Computed values

crystal	symmetry	system	method	remark	result
YSc2In2N5	Cm	-	SevenNet-0 (machine-learned potential)	-	lowest zone-center optical phonon frequency (negative if imaginary) 115.6 cm^-1
palladium diphosphide	C2/c	-	LDA	-	lowest zone-center optical phonon frequency (negative if imaginary) 116.3 cm^-1
GeSi7	P-43m	under biaxial strain of -3.6% in the (001) plane	GGA-PBEsol	-	lowest zone-center optical phonon frequency (negative if imaginary) 82.08 cm^-1
ZnMgGa2Ge2	P3m1	-	PET-OMat-S (machine-learned potential)	-	lowest zone-center optical phonon frequency (negative if imaginary) 60.44 cm^-1
HgSiNP	P3m1	uniaxial strain ε = -0.75% along [11-20]	PET-OMat-S (machine-learned potential)	-	lowest zone-center optical phonon frequency (negative if imaginary) 62.02 cm^-1
ZrSeS	P213	-	SevenNet-l3i5 (machine-learned potential)	-	lowest zone-center optical phonon frequency (negative if imaginary) -116.9 cm^-1
ScCu2GaO4	P-3m1	(0001) biaxial strain, ε∥ = +3%, ε⊥ = 0	GGA-PBE	-	lowest zone-center optical phonon frequency (negative if imaginary) 55.36 cm^-1
BaAl2ZrO6	I-42m	-	SevenNet-0 (machine-learned potential)	-	lowest zone-center optical phonon frequency (negative if imaginary) -210.8 cm^-1
palladium ditelluride	-	2D slab, both in-plane lattice constants changed by +2%	GGA-PBEsol	-	lowest zone-center optical phonon frequency (negative if imaginary) 64.71 cm^-1
InScO3	R32	-	MACE-MPA-0 (machine-learned potential)	-	lowest zone-center optical phonon frequency (negative if imaginary) 147.2 cm^-1
cubic antiperovskite Ca3NP	-	-	SevenNet-0 (machine-learned potential)	-	lowest zone-center optical phonon frequency (negative if imaginary) 105.5 cm^-1
hcp zirconium	-	+2% [11-20] uniaxial strain, lateral dimensions fixed	EAM (force field)	-	lowest zone-center optical phonon frequency (negative if imaginary) 89.60 cm^-1
MnZn3	Pm-3m	-	GGA-PBEsol	not the ground state	lowest zone-center optical phonon frequency (negative if imaginary) 153.9 cm^-1
CsKPtCl3Br3	R3m	-	r²SCAN	-	lowest zone-center optical phonon frequency (negative if imaginary) 26.25 cm^-1
TiSnGe2O8	Cmmm	-	GGA-PBEsol	-	lowest zone-center optical phonon frequency (negative if imaginary) 125.1 cm^-1; ε∞ (isotropic average) 5.210; zero-frequency electronic refractive index (directional average) 2.283
hexagonal tungsten carbide	P-6m2	(0001) biaxial strain, ε∥ = -3%, ε⊥ = 0	PET-OMat-S (machine-learned potential)	-	lowest zone-center optical phonon frequency (negative if imaginary) 633.4 cm^-1